Simulation summary

InAlO₃ (C2/m, #12), (100) surface plane, 18.9 Å film / PBE0@PBE / ionization potential: 8.19 eV
ordered Mg₀.₅Zn₀.₅O (P4/mmm, #123), (110) surface plane, 8.4 Å film / HSE06@PBE / ionization potential: 5.79 eV